Calculated properties

Q: What does HSE06 give for Al2ZnO4 (space group #63)?
A: The theoretical bandgap is 5.43 eV.

Q: What does HSE06 give for the (11-20) surface of IrCo3Ni2 (space group P3m1) (5.1 Å film)?
A: The theoretical bandgap is 0.00 eV.

Task: estimate the r2SCAN result for the (10-10) surface plane of AgMg3Ca2 (space group #194) (15.8 Å thick film).
Answer: theoretical bandgap 0.00 eV

Q: What does HSE12s+SOC give for the (0 0 1) surface plane of BiSn3In (space group #11) (8.7 Å thick film)?
A: The theoretical bandgap is 0.00 eV.